DFT results

With r2SCAN meta-GGA, we obtain for L12 Zr<sub>3</sub>In a ξ<sub>clean</sub> (r²SCAN) of 902 nm, an intrinsic London penetration depth calculated with r²SCAN of 63 nm, a λ⟨ω²⟩ of 112.2 meV² and a r2SCAN logarithmically averaged phonon energy ħω_log of 14.5 meV.
With r2SCAN meta-GGA, we obtain for LaAuCd (space group No. 189) a density of 9.84 g/cm³, an energy above the convex hull of competing phases of -29 meV/atom, a crystal binding energy relative to isolated atoms of 3.54 eV per atom and a DOS at the Fermi level of 0.81 per eV per atom.